SnTa2O6 [C2/c] by r²SCAN -> square root of the per-axis mean-square displacement (MSD) of Sn at 298 K 0.092 Å, square root of the per-axis mean-square displacement (MSD) of Ta at 298 K 0.058 Å, square root of the per-axis mean-square displacement (MSD) of O at 298 K 0.080 Å
nalipoite (Li2NaPO4) by r²SCAN -> square root of the per-axis mean-square displacement (MSD) of Na at 298 K 0.126 Å, square root of the per-axis mean-square displacement (MSD) of Li at 298 K 0.107 Å, square root of the per-axis mean-square displacement (MSD) of P at 298 K 0.073 Å, square root of the per-axis mean-square displacement (MSD) of O at 298 K 0.095 Å